r²SCAN gives orthorhombic Ti₃Mo in Immm a net magnetic moment μ of 0.0 Bohr magnetons per atom.
r²SCAN predicts that tetragonal Sr₂ScIrAsO₃ in P4/nmm has a net magnetic moment μ of 0.0 Bohr magnetons per atom.
r²SCAN gives tetragonal Mg₂SnAs₂Se in I4̄m2 a net magnetic moment μ of 0.0 Bohr magnetons per atom.
HSE06+D3 gives YNbOTe2 in R-3m a net magnetic moment μ of 0.0 Bohr magnetons per atom.
r²SCAN predicts that trigonal Hf₄CN₃ in P3̄m1 has a net magnetic moment μ of 0.0 Bohr magnetons per atom.
r2SCAN+rVV10 predicts that orthorhombic Li₃ScMo₂Ir₆ in Immm has a net magnetic moment μ of 0.0 Bohr magnetons per atom.
r²SCAN gives Zn3As2 in P-421m a net magnetic moment μ of 0.0 Bohr magnetons per atom.
r2SCAN+rVV10 predicts that trigonal LuHfPO₂ in P3m1 has a net magnetic moment μ of 0.0 Bohr magnetons per atom.
r²SCAN predicts that tetragonal AgGaSi₂As₄ in I4̄2m has a net magnetic moment μ of 0.0 Bohr magnetons per atom.
r2SCAN+rVV10 predicts that trigonal TmCuTe₂ in P3m1 (remark: 4f moments left out) has a net magnetic moment μ of 0.0 Bohr magnetons per atom.
r²SCAN gives La2BiHfO4 in P4/mmm a net magnetic moment μ of 0.0 Bohr magnetons per atom.
r²SCAN predicts that chalcopyrite-type silver iron disulfide has a net magnetic moment μ of 0.0 Bohr magnetons per atom.